Simulation summary

pristine tungsten (110) substrate, surface W atom (bonded to 10 W, and to Cl of the adsorbate; level with the adsorbate-free surface's top heavy atom; one of 6 alike) beside reacted PCl3 (split into P (on W) and 3 × Cl (on W)), θ = 0.88 nm⁻²
functional: r2SCAN+rVV10
remark: other products may be lower
smallest bond length d(W–W): 2.67 Å
length of the longest tungsten–tungsten bond: 3.18 Å
W(surface)-Cl(adsorbate) bond distance: 2.44 Å